First-principles data

Within PBE, YCr₉Si₂ in No. 141 is found to have an enthalpy of formation of -0.01 eV/atom.

Within PBEsol, MnZnTe₂ in No. 166 is found to have an enthalpy of formation of -0.07 eV/atom.